DFT results

| crystal | symmetry | case | method | remark | result |
|---|---|---|---|---|---|
| NiTa2S6 | - | neutral tantalum vacancy in a sheet, simulation box of 27 atoms | DFT-r2SCAN | - | thickness between the outermost atoms 3.719 Å; mean outward NN displacement Δr around the defect 0.054 Å; maximum host-atom displacement 1.596 Å |
| ReOF2 | - | neutral F vacancy (site 2 of 2) in a sheet, 32-atom cell | DFT-r2SCAN | - | thickness between the outermost atoms 4.863 Å; mean outward NN displacement Δr around the defect 0.459 Å; maximum host-atom displacement 0.494 Å |
| NiSeS | - | nitrogen replacing sulfur in a sheet, x_N = 25% | DFT-r2SCAN | doubtful | thickness between the outermost atoms 6.815 Å; relative change in area per atom -1.963 % |
| strontium dithionate | - | chlorine replacing sulfur in a sheet, x_Cl = 12.5% | DFT-HSE06 | - | thickness between the outermost atoms 3.630 Å; average distance from the dopant site to its 3 nearest neighbors 1.474 Å; relative change in area per atom -2.181 % |
| vanadium(IV) selenide | - | neutral selenium vacancy in a sheet, simulation box of 36 atoms | DFT-PBEsol | - | thickness between the outermost atoms 3.278 Å; mean outward NN displacement Δr around the defect 0.340 Å; maximum host-atom displacement 0.923 Å |
| Zr2VTe6 | - | neutral tellurium vacancy (next to 1 V and 2 Zr) in a sheet, simulation box of 27 atoms | DFT-PBEsol | - | thickness between the outermost atoms 3.829 Å; mean outward NN displacement Δr around the defect 0.284 Å; maximum host-atom displacement 0.352 Å |
| MnTeMoO6 | - | neutral manganese vacancy in a sheet, simulation box of 36 atoms | DFT-HSE06 | - | thickness between the outermost atoms 7.702 Å; mean outward NN displacement Δr around the defect 0.129 Å; maximum host-atom displacement 0.506 Å |
| Rb3HCl2 | - | (11-20) film, about 9 Å thick ({110} on the underlying cubic axes), with Tl for the outermost Rb | DFT-PBEsol | - | thickness between the outermost atoms 6.694 Å; substituent–host nearest-neighbor distance in the film 2.941 Å |
| Sc2CF2 | - | neutral carbon vacancy in a sheet, simulation box of 35 atoms | DFT-PBEsol | - | thickness between the outermost atoms 4.846 Å; mean outward NN displacement Δr around the defect 0.103 Å; maximum host-atom displacement 0.106 Å |
| Zr3Se4Te2 | - | sulfur replacing tellurium in a sheet, x_S = 10% | DFT-HSE06 | - | thickness between the outermost atoms 3.766 Å; average distance from the dopant site to its 3 nearest neighbors 2.558 Å; relative change in area per atom -0.569 % |
| ScHCl | No. 166 | two-dimensional crystal, 2L | r2SCAN+D3(BJ) | - | thickness between the outermost atoms 14.51 Å; average interlayer spacing 8.780 Å |
| SnPtSe4 | - | aluminum replacing tin in a sheet, x_Al = 25% | DFT-r2SCAN | - | thickness between the outermost atoms 3.026 Å; average distance from the dopant site to its 6 nearest neighbors 2.569 Å; relative change in area per atom -2.533 % |
| TaSnPtS6 | - | neutral sulfur vacancy (next to 1 Ta) in a sheet, simulation box of 27 atoms | DFT-PBEsol | - | thickness between the outermost atoms 3.093 Å; mean outward NN displacement Δr around the defect 0.599 Å; maximum host-atom displacement 0.603 Å |
| diarsenic triselenide | - | silicon replacing arsenic (6-fold site) in a sheet, x_Si = 6.25% | DFT-r2SCAN | - | thickness between the outermost atoms 6.040 Å; average distance from the dopant site to its 6 nearest neighbors 2.491 Å; relative change in area per atom 0.351 % |
| TiGeTe4 | - | neutral tellurium antisite on the titanium site in a sheet, simulation box of 36 atoms | DFT-r2SCAN | - | thickness between the outermost atoms 7.460 Å; mean outward NN displacement Δr around the defect 0.219 Å; maximum host-atom displacement 0.654 Å |
| platinum(IV) selenide | - | chlorine replacing selenium in a sheet, x_Cl = 4.17% | DFT-r2SCAN | - | thickness between the outermost atoms 2.739 Å; average distance from the dopant site to its 3 nearest neighbors 2.588 Å; relative change in area per atom -0.054 % |
| YHBrI | - | neutral yttrium vacancy in a sheet, simulation box of 36 atoms | DFT-HSE06 | - | thickness between the outermost atoms 4.041 Å; mean outward NN displacement Δr around the defect -0.116 Å; maximum host-atom displacement 0.531 Å |
| Ta2Te3 | - | neutral Te vacancy (site 3 of 3) in a sheet, 30-atom cell | DFT-r2SCAN | - | thickness between the outermost atoms 4.148 Å; mean outward NN displacement Δr around the defect 0.033 Å; maximum host-atom displacement 0.085 Å |
| HfZrTaSe6 | - | neutral hafnium vacancy in a sheet, simulation box of 36 atoms | DFT-r2SCAN | - | thickness between the outermost atoms 3.162 Å; mean outward NN displacement Δr around the defect 0.035 Å; maximum host-atom displacement 0.193 Å |
| HfTiVSe6 | - | neutral selenium vacancy (next to 2 Hf and 1 Ti) in a sheet, simulation box of 27 atoms | DFT-r2SCAN | - | thickness between the outermost atoms 3.221 Å; mean outward NN displacement Δr around the defect 0.299 Å; maximum host-atom displacement 0.355 Å |
| Hf2Ti2Se7Te | - | neutral selenium vacancy (site 3 of 7) in a sheet, simulation box of 36 atoms | DFT-r2SCAN | - | thickness between the outermost atoms 3.433 Å; mean outward NN displacement Δr around the defect 0.397 Å; maximum host-atom displacement 0.405 Å |
| WMoSeTe3 | - | neutral molybdenum antisite on the tungsten site in a sheet, simulation box of 36 atoms | DFT-r2SCAN | - | thickness between the outermost atoms 3.664 Å; mean outward NN displacement Δr around the defect 0.001 Å; maximum host-atom displacement 0.006 Å |
| H3OBr | No. 160 | two-dimensional crystal, 3L | HSE06+D3 | - | thickness between the outermost atoms 7.266 Å; average interlayer spacing 3.152 Å |
| Cu2Sb2Se5 | - | neutral selenium vacancy (next to 2 Cu) in a sheet, simulation box of 36 atoms | DFT-r2SCAN | - | thickness between the outermost atoms 5.941 Å; mean outward NN displacement Δr around the defect 0.359 Å; maximum host-atom displacement 0.384 Å |